Calculated properties

Calculations on the Si-Br cleavage reaction between the HF2⁻ anion and halogen-etched silicon in aqueous media (cluster model: Si(SiH3)3-Br) (1 M etchant, 3 more waters treated explicitly, associative channel) with r2SCAN-D4/SMD//B3LYP-D4 (remark: this method missed its lab check; rough, as its top isn't a saddle) yield a Gibbs energy barrier at 25 °C (largest rise from the reactants or any minimum reached first) of 21.7 kJ/mol and a log10 of the Eyring rate per bond in s⁻¹ (25 °C, 1 mol/L of etchant) of 9.0.

Calculations on H3PO4 attack on a Si(OH)3-OSi(OH)2F cluster representing SiO2 with Si–O bond rupture in aqueous medium (3 extra explicit H2O, [etchant] = 1 M, associative alternative to the lowest pathway found) with LC-ωPBE-D3(BJ)/SMD//B3LYP-D4 (remark: this method missed its lab check) yield a Gibbs energy barrier at 25 °C (largest rise from the reactants or any minimum reached first) of 74.7 kJ/mol.

Calculations on Zr–O bond cleavage by HCl in the zirconium silicate cluster model ZrF3-OSi(OH)3 in aqueous solution (explicit solvation by 3 further H2O, 1 mol/L etchant with its constituents already together, a pathway other than the lowest identified, initiated by coordination of the new group to the metal) with ωB97M-V/C-PCM//B3LYP-D4 (remark: this method missed its lab check; the metal has fewer neighbors than in many solids, so may react far more easily than its film; the metal may hold too few waters; ωB97M-V's barriers on metals are below measured ones; forms with a further bridge, which can be much lower, were left out) yield a Gibbs energy barrier at 25 °C (largest rise from the reactants or any minimum reached first) of 53.7 kJ/mol.

With LC-ωPBE-D3(BJ)/SMD//B3LYP-D4, we obtain for the aqueous cleavage of the Si-Si bond of Si(OH)F-Si on an edge of a ten-atom cage cut from silicon and capped with H, as on a (100) face (a cluster model of silicon) by acid hydrolysis with H3O⁺ (plus 3 explicit H2O, etchant conc. 1 M, proceeding directly with no adduct on a path other than the lowest found) (remark: this method missed its lab check; probably too high, as the hydronium must stay beside the bond) a Gibbs energy barrier at 25 °C (largest rise from the reactants or any minimum reached first) of 145.5 kJ/mol.